First-principles data

beta-gallium oxide, complex of a Ca dopant on a Ga site and H at an interstitial site (Ca_Ga–H_i), charge +1, spin 1/2, on the Ga site with 6 O at a mean 2.00 Å, about C1 symmetry, nucleus: Ga with 6 O at 1.94 to 2.07 Å, 4.39 Å from the atom with the most spin by DD-PBE0 on HSE06 geometries (remark: the isotropic part lacks core polarization) → isotropic hf interaction constant a of ⁶⁹Ga -9.01 MHz, axial hyperfine coupling constant b of ⁶⁹Ga (with A∥ = a + 2b) 0.76 MHz
wurtzite GaN in P63mc, As on N's site next to Mn on Ga's site, charge +2, spin 1, about C3v symmetry, nucleus: Ga with 4 N at 1.91 to 2.01 Å, 2.91 Å from the atom with the most spin, mean of 3 alike by DFT-HSE06 (remark: the isotropic part lacks core polarization) → isotropic hf interaction constant a of ⁶⁹Ga 30.4 MHz, axial hyperfine coupling constant b of ⁶⁹Ga (with A∥ = a + 2b) 2.26 MHz
cubic gallium arsenide, complex of antisite Ga on the As sublattice and antisite Ga on the As sublattice (Ga_As–Ga_As), charge 0, spin 1, about Cs symmetry, nucleus: Ga with 4 As at 2.45 to 2.47 Å, 6.13 Å from the atom with the most spin by DD-PBE0 on HSE06 geometries (remark: the ground state is unsure; the isotropic part lacks core polarization) → isotropic hf interaction constant a of ⁶⁹Ga 25.6 MHz, axial hyperfine coupling constant b of ⁶⁹Ga (with A∥ = a + 2b) 6.01 MHz
α-alumina, complex of a Ga dopant on an Al site and an Y dopant on an Al site (Ga_Al–Y_Al), charge +1, spin 1/2, about C1 symmetry, nucleus: Ga with 5 O at 1.84 to 2.10 Å, part of the defect, 2.44 Å from the atom with the most spin by r²SCAN on HSE06 geometries (remark: the isotropic part lacks core polarization; in a test radical the isotropic part was over 25% off the all-electron value) → isotropic hf interaction constant a of ⁶⁹Ga -39.8 MHz, axial hyperfine coupling constant b of ⁶⁹Ga (with A∥ = a + 2b) 0.84 MHz
zincblende gallium phosphide, Pd dopant on a Ga site (Pd_Ga), charge 0, spin 3/2, about Td symmetry, nucleus: Ga with 4 P at 2.36 Å, 5.45 Å from the atom with the most spin, mean of 6 alike by PBEsol on HSE06 geometries (remark: the ground state is unsure; the isotropic part lacks core polarization) → isotropic hf interaction constant a of ⁶⁹Ga 0.41 MHz, axial hyperfine coupling constant b of ⁶⁹Ga (with A∥ = a + 2b) 0.07 MHz